Calculated properties

Crystal & Space group & System & Functional & Remark & Result \\
\hline
tetragonal GeO2 & - & interstitial Ar (Ar_i) & DFT-HSE06 & - & minimum Ar–O interatomic distance in charge state 0 2.24 angstrom \\
Si(001)–SiO2 interface subjected to a biaxial compression of 1.5% & - & O atom (bonded to 2 Si at 1.62 to 1.66 Å with an angle of 130°; 3.3 Å from the defect's centre; 0.8 Å into the amorphous SiO2 from the interface) at a Si dangling bond (backed by three Si) (charge 0; spin moment 1 μB; 0.9 Å into the Si from the interface) in a stack & PBEsol ΔSCF on HSE06 geometries & atoms' shifts narrowly missed their lab check; one small model of the interface & initial-state contribution to the O 1s core-level shift relative to the same atom without the defect 0.01 eV; final-state contribution to the O 1s core-level shift relative to the same atom without the defect -0.03 eV \\
gas-phase reaction Hf(CH3O)3Cp + SiH3NHSiH3 → Hf(N(SiH3)2)(CH3O)3 + CpH & - & second reactant: a molecular model of an imide bridge; surface modeled: silicon nitride & transition-state theory with Eckart tunneling on PBE0-D3(BJ)//ωB97X-D3(BJ) & not checked against measurements & common logarithm of the high-pressure limiting rate coefficient in cm³ molecule⁻¹ s⁻¹ at 100 °C -28.2; common logarithm of the high-pressure limiting rate coefficient in cm³ molecule⁻¹ s⁻¹ at 200 °C -25.6; common logarithm of the high-pressure limiting rate coefficient in cm³ molecule⁻¹ s⁻¹ at 300 °C -23.9; common logarithm of the high-pressure limiting rate coefficient in cm³ molecule⁻¹ s⁻¹ at 400 °C -22.7 \\
Si dangling bond (backed by three C) with added SH near the interface of Al2O3 on 4H-SiC(0001) & - & 0.9 Å into the 4H-SiC from interface 1, the Si face, (0001), of 4H-SiC against Al2O3 & DFT-r2SCAN & one site in one model; shallow levels aren't counted; a lower structure may be missing; the passivant also bonds to other atoms; the passivant doesn't stay bonded at the defect; the defect moves or rebonds away from this site; a nearby site is lower; a lower state of another sort isn't counted; its depth differs with its charge & most stable defect charge state at the valence-band edge of 4H-SiC 2 e; equilibrium defect charge with EF aligned to the bottom of the conduction band of 4H-SiC 0.00 e \\
amorphous multicomponent oxide with In, Ga and Zn cations in a mole ratio of 10:1:1 & - & O atom (bonded to 3 In; 2.20 Å from the defect) at an O vacancy (charge +2; the missing O was bonded to 3 In and 1 Zn; nearest metals In at 2.0 Å, Zn at 2.2 Å, In at 2.2 Å, In at 2.9 Å and Zn at 3.1 Å) & LAK on r2SCAN geometries & such values missed their lab check; a learned potential made the glass; includes a lasting rearrangement of the glass & ¹⁷O NMR quadrupolar coupling parameter C_Q 5.13 MHz \\
hydroxylated α-Al2O3(0001), with 15.3 bridging OH per nm² & - & reaction O-GaMe2* + H2O → O-GaMe(OH)* + CH4 (co-reactant's ligand exchange; following O-H* + GaMe3 → O-GaMe2* + CH4; the grafted Ga is bonded to one O and one OH of the surface), 1.37 nm² cell & r2SCAN+rVV10 & - & length of the newly formed Ga–O bond in the product 1.83 angstrom \\
monoclinic HfO2 & P21/c & Sc on Hf's site next to Ta on Hf's site, charge -1, spin 1/2, about C1 symmetry, nucleus: Hf with 7 O at 2.04 to 2.24 Å, 3.42 Å from the atom with the most spin & DFT-HSE06 & hardly checked against measurements for such a metal; the isotropic part lacks core polarization & isotropic hyperfine coupling constant of ¹⁷⁷Hf 20.2 MHz; axial part (A∥ − A_iso)/2 of the ¹⁷⁷Hf hyperfine tensor -0.37 MHz \\
MoS2 & P63/mmc, no. 194 & 2H polytype, in shear on (10-10) along [-12-10], other stresses relaxed & optB88-vdW & past the first instability in r2SCAN+rVV10 & shear stress based on instantaneous area at a shear strain γ of 17.5% 9.82 GPa; shear stress based on instantaneous area at a shear strain γ of 19.2% 10.0 GPa; shear stress based on instantaneous area at a shear strain γ of 21% 10.1 GPa; shear stress based on instantaneous area at a shear strain γ of 24.5% 9.85 GPa \\
reactant complex of the gas-phase ligand exchange Ti(N(CH3)2)4 + Al(CH3)2Cl → Ti(N(CH3)2)3Cl + Al(N(CH3)2)(CH3)2 & - & singlet & PW6B95-D3(BJ)//ωB97X-D3(BJ) & not checked against measurements & enthalpy relative to the separated reactants at 298 K -132.9 kJ/mol \\
Ru(0001) slab with an ordered (2×2) overlayer of O adatoms in threefold hcp positions (¼ monolayer) & - & Mo atom (bonded to 3 C, and to O and 3 Ru of the surface) of intact adsorbed Mo(C6H6)2, coverage 0.99 per nm² & PBEsol ΔSCF on r2SCAN+rVV10 geometries & its lab check passed, but had no case like this; partly dissociated, with a bond stretched by over 18%; its calibration, in a metal, may not carry over; at best metastable, as a reacted form is lower; a bond of the surface opens; less sure for a transition metal in a compound & BE(Mo 3d5/2) relative to the Fermi edge with single-line experimental calibration 228.04 eV \\
Cd–S bond cleavage in Cd(OH)(H2O)2-SH (a cluster model of CdS) by OH⁻ in aqueous solution & - & 3 further explicit waters, etchant at 1 mol/L, hydrolysis & ωB97M-V/SMD//B3LYP-D4 & this method missed its lab check; includes the metal's uptake of water; the metal may hold too few waters & ΔE_elec of the reactant complex vs. separated reactants -112.5 kJ/mol; electronic energy of the transition state relative to the separated reactants (Cd-O forms and Cd-S breaks) -44.4 kJ/mol; E_elec(PC) rel. to isolated reactants -49.3 kJ/mol \\
Si & Fd-3m, no. 227 & Hf on an interstitial site at the Frank sessile partial dislocation of interstitial type, Burgers vector 1/3⟨111⟩, line along ⟨110⟩, fault plane (111), core structure: 5/7 ring, with every atom fourfold, one defect per 15.4 Å of line & HSE06 on r2SCAN geometries & not checked against measurements & most stable charge state at the dislocation core with the Fermi level at mid-gap 0.00 e; ground-state charge of the defect in bulk material away from the dislocation, EF at the middle of the band gap 1 e; ε(+1/0) − E_VBM,bulk at the core 0.38 eV; ε(+3/+2) − E_VBM in the bulk 0.07 eV; ε(+2/+1) − E_VBM in the bulk 0.25 eV; ε(+1/0) − E_VBM in the bulk 0.95 eV \\
monoclinic ZrO2 & - & substitutional Zn impurity at the Zr site (Zn_Zr), net spin 0 μB at charge 0 and 1 μB at charge -1 & DFT-HSE06 & one charge is never the lowest (negative U); from an extrapolated curve; such values missed their lab check & relaxation energy in charge state 0, from the equilibrium geometry of charge state -1 3.30 eV; relaxation energy in charge state -1, from the equilibrium geometry of charge state 0 4.09 eV \\
AlNi & Pm-3m, no. 221 & in uniaxial strain normal to (110), lateral lattice held & DFT-r2SCAN & past the first instability in r2SCAN & ρv² of the slowest elastic wave at 12% elongation 9.5 GPa; ρv² of the slowest elastic wave at 18% elongation -1.2 GPa \\
amorphous In-Ga-Zn oxide (In:Ga:Zn = 3:2:1) & - & O atom (neighbours Ga at 1.82 Å (which has 4 O), In at 2.11 Å (6 O), In at 2.22 Å (6 O)), defect-free, quenched sample 7, 1 eV broadening, energy scale calibrated to ZnO's measured peak & LAK with a full core hole on r2SCAN geometries & such values missed their lab check; a learned potential made the glass & E_onset (O K-edge, σ = 0.25 Mb) 531.66 eV; normalized first moment of the O K-edge XAS spectrum over 528–548 eV 538.34 eV; photon energy of the 1st of 3 absorption maxima at the oxygen K edge 533.2 eV; O K-edge photoabsorption peak location (no. 2 of 3) 537.6 eV; O K-edge photoabsorption peak location (no. 3 of 3) 545.5 eV \\
amorphous Ga-Zn-O with Ga:Zn = 1:2 & - & O atom (bonded to 1 Ga and 3 Zn; 2.75 Å from the defect) at an O vacancy holding two H (charge 0; as two H on metals; the missing O was bonded to 2 Ga and 1 Zn; nearest metals Zn at 1.7 Å, Ga at 2.3 Å, Ga at 2.3 Å, Zn at 3.4 Å and Ga at 3.4 Å) & DFT-r2SCAN & not checked against measurements; a learned potential made the glass; with the core hole its sign may differ & O 1s XPS binding energy shift (initial-state approximation) referenced to the mean of all O sites in the defect-free film -0.23 eV; initial-state chemical shift of the O 1s XPS binding energy from the same atom's defect-free value -0.13 eV \\
C & Fd-3m & B on C's site next to N on C's site, charge -1, Cs symmetry, atom: the defect's B, with 1 N and 3 C as neighbours & RPBE at r2SCAN's lattice & - & highest local vibrational mode (LVM) frequency with only this atom allowed to move 1019 cm-1 \\
gas-phase proton-transfer reaction Pt(NH2)F5 + NH3 → Pt(NH2)2F4 + HF & - & - & transition-state theory with Eckart tunneling on PBE0-D3(BJ)//ωB97X-D3(BJ) & the same calculation in ωB97M-V missed its lab check on rates; needs a change of spin, so may be far slower; overstated, as the saddle lies below the reactants; a path in another spin may be far faster; strong spin-orbit coupling is left out & log10(k∞/cm³ molecule⁻¹ s⁻¹) at 100 °C on the triplet surface -14.1; log10(k∞/cm³ molecule⁻¹ s⁻¹) at 200 °C on the triplet surface -13.7; log10(k∞/cm³ molecule⁻¹ s⁻¹) at 300 °C on the triplet surface -13.4; log10(k∞/cm³ molecule⁻¹ s⁻¹) at 400 °C on the triplet surface -13.1 \\
one Cd atom on a free-standing 1H-MoSe2 sheet missing one complete MoSe_6 trigonal prism & - & - & r2SCAN+rVV10 & not checked against measurements; the empty opening is metastable; the atom falls into the opening, which then holds it; leaving the opening costs more & cross-layer diffusion barrier starting at the landing site 0.00 eV \\
gas-phase dissociative electron attachment e⁻ + CoCp(PF3) → CoCp⁻ + PF3 & - & - & r2SCAN-D4//ωB97X-D3(BJ) & not checked against measurements; a structure keeps a stray imaginary mode & thermodynamic threshold energy at 0 K 1.31 eV \\
ordered Hf0.5Zr0.5O2 & Pc, no. 7 & W-vacancy pair (W_Hf–Va_O), polar orthorhombic phase, Hf and Zr in alternate (001) planes, charge 0, spin 1, on the O site with 2 Hf and 2 Zr at a mean 2.19 Å, about C1 symmetry, nucleus: Hf with 7 O at 2.05 to 2.25 Å, 3.49 Å from the atom with the most spin & DFT-HSE06 & hardly checked against measurements for such a metal; the isotropic part lacks core polarization & principal component of A(¹⁷⁷Hf) with the smallest absolute value 6.70 MHz; hafnium-177 hyperfine interaction tensor eigenvalue with the middle absolute value 7.04 MHz; ¹⁷⁷Hf HFC principal value Aii (greatest in magnitude) 8.07 MHz \\
self-trapped holes (a peroxide at charge +2) in amorphous InGaZnO4 (cooled at 270 K/ps) & - & on atoms within a few Å of an O site at the top of the valence band, originally bonded to Zn at 1.94 Å, Zn at 1.99 Å, Zn at 2.00 Å, In at 2.22 Å & DFT-r2SCAN & a learned potential made the glass; not checked against measurements, and a related check on crystals missed; a single hole may be bound too weakly; one site in one model; includes a lasting rearrangement of the glass & (+2/+1) defect level below the bottom of the conduction band 1.04 eV; (+1/0) defect level below the bottom of the conduction band 1.31 eV; (+2/+1) defect level above the top of the valence band 0.45 eV; (+1/0) defect level above the top of the valence band 0.17 eV \\
thermal ALD of Ni2Si on Ni-terminated δ-Ni2Si(100) (b < a < c setting) using Ni(CO)4 followed by SiH4 & - & doses: 10 Pa for 2 s then 100 Pa for 10 s, with 5 s purges & a mean-field microkinetic model on rev-vdW-DF2 (worse than guessing on published processes) & this model missed its lab check; growth from the precursor alone may be false; the model has no sink for the precursor's carbon, so any that stays limits growth; saturation is unsure, as dense layers rebuild the surface; unlimited, CVD-like growth from an endless supply of gas, off the film's composition & net per-cycle Ni growth at 100 °C 1700 atoms/nm²; net per-cycle Si growth at 100 °C 3400 atoms/nm² \\
gaseous Hdmae & - & name: 2-dimethylaminoethanol & G0W0@ωB97X-D3(BJ)//ωB97X-D3(BJ) & - & binding energy of the occupied level numbered 13 from the HOMO, degenerate sets counted once 19.5 eV \\
α-cristobalite SiO2(101) slab bearing 4.9 single silanols (≡Si-OH) per square nanometer of surface & - & band of the Zn-C stretch of CH2 bonded to C and Zn (one mode per cell) at the reacting site after the step O-SiMe3* + ZnEt2 → O-ZnEt* + SiMe3Et (earlier: SiMe3(NMe2) binds at O-H and loses NMe2 as HNMe2), 1.6 nm² cell & r2SCAN+rVV10 & the product may have lower forms & mean length of the bonds involved in the stretch 1.928 angstrom; bond-parallel Cartesian force constant k∥ between the two bonded atoms 12.1 eV/Å² \\
amorphous multicomponent oxide with In, Ga and Zn cations in a mole ratio of 1:2:1 & - & Zn atom (bonded to 4 O at 1.95 to 2.07 Å), defect-free, quenched sample 5 & r2SCAN with semicore states & such values missed their lab check; a learned potential made the glass & C_Q(⁶⁷Zn) -21.0 MHz \\
amorphous multicomponent oxide with In, Ga and Zn cations in a mole ratio of 1:1:2 & - & Zn atom (neighbours O at 1.92, 2.00 and 2.05 Å; H at 1.69 Å; nearest metal Zn at 3.03 Å; 1.69 Å from the defect) at an O vacancy holding one H (charge +1; as H on metal; the missing O was bonded to 1 Ga and 3 Zn; nearest metals Zn at 1.8 Å, Zn at 1.8 Å, Zn at 2.2 Å, Ga at 2.7 Å and Zn at 3.3 Å) & LAK ΔSCF on r2SCAN geometries & not checked against measurements; a learned potential made the glass; without the cell's charged background, about 0.2 eV higher per unit of positive charge & Zn 2p core-level shift (CLS) from the mean Zn binding energy in the pristine film 0.21 eV \\
(01-12) surface of InF3 & - & top In atom (originally bonded to 6 F) carrying 2 SCH3 (the surface has 2 F fewer), 1.17 nm² cell & r2SCAN+rVV10 & - & QTAIM charge of the In atom 1.92 e; summed ligand Bader charge -0.66 e; displacement of the In atom toward the vacuum 0.12 angstrom; smallest bond length linking the indium atom to the surface 2.08 angstrom; remaining surface coordination of the In atom, ligands excluded 4 \\
4H-SiC & P63mc & S on C's site next to vanadium (V, which isn't a vacancy) on Si's site, 4H polytype, charge 0, Cs but nearly C3v symmetry, atom: the defect's S, with 3 Si and 1 V as neighbours & DFT-r2SCAN & - & largest eigenvalue of the on-site force-constant matrix (all other atoms held fixed) 19.6 eV/Å²; on-site IFC (intermediate axis, other atoms fixed) 19.3 eV/Å²; smallest eigenvalue of the on-site force-constant matrix with all other atoms held fixed 18.2 eV/Å² \\
dimer-reconstructed Si0.5Ge0.5(100) bearing OH on Si and H on Ge in all dimers, in an alternating left-right pattern along the row & - & C atom (in C2H5Zn; bonded to 2 H, C and Zn) of reacted ZnEt2 (split into C2H5Zn (on Ge and O) and C2H5 (on Si)), coverage 0.82 per nm² & PBEsol ΔSCF on r2SCAN+rVV10 geometries & not checked against measurements; one random arrangement of the alloy; other products may be lower & C 1s CLS relative to C bonded to 2 H, C and Zn in gas-phase DEZ -1.19 eV \\
Nb4N3 & I4/mmm, no. 139 & Ni impurity, rich limits set by the pure elements or spontaneous vacancies, ignoring other compounds & optB86b-vdW on r2SCAN geometries & not checked against measurements; this route is in doubt & Q_int (equilibrium, Nb-rich, from the most stable site) 3.63 eV; Q_int (equilibrium, N-rich, from the most stable site) 4.94 eV \\
h-BN & P63/mmc, no. 194 & Si-vacancy pair (Si_B–Va_B), at the measured lattice, charge -1, spin 1/2, about C1 symmetry, nucleus: N with 3 B at 1.44 to 1.47 Å, 2.44 Å from the atom with the most spin & DFT-HSE06 & - & ¹⁴N isotropic hyperfine coupling constant 11.1 MHz; axial part b of the ¹⁴N hyperfine interaction (A∥ = a_iso + 2b) 1.86 MHz; ¹⁴N NQCC -0.17 MHz; ηQ 0.71; Voronoi spin population of the atom 0.029 electrons; site-projected net spin of s character (PAW sphere) 0.004 electrons \\